First-principles data

formula	symmetry	method	ΔHf [eV per atom]
BaSr2O3	Immm	MACE-MPA-0 (machine-learned potential)	-2.7